r²SCAN predicts that Cu3SnTe4 (space group I-42m) has a density of electronic states g(E) within roughly 0.2 eV on either side of the Fermi level of 0.424 states/eV per atom. HSE predicts that cobalt platinum nitride (Co3PtN) (space group Pm-3m, No. 221) (+2% biaxial strain parallel to (001)) has a density of electronic states g(E) within roughly 0.2 eV on either side of the Fermi level of 0.215 states/eV per atom, a spin polarization P close to the Fermi level of -58.02 %, a highest spin magnetic moment among all atomic sites of 2.124 μ_B, a total energy per atom referenced to zero strain of 4.397 meV/atom and an average in-plane stress (tensile positive) of 3.328 GPa. r2SCAN+SOC predicts that zirconium rhodium germanide (Zr4RhGe) (space group I422, No. 97) has a density of electronic states g(E) within roughly 0.2 eV on either side of the Fermi level of 0.925 states/eV per atom. WC predicts that the Pt-Rh compound Pt2Rh (space group P-3m1, No. 164) has a density of electronic states g(E) within roughly 0.2 eV on either side of the Fermi level of 1.854 states/eV per atom and a Fermi-surface average of vF of 3.628 10⁵ m/s.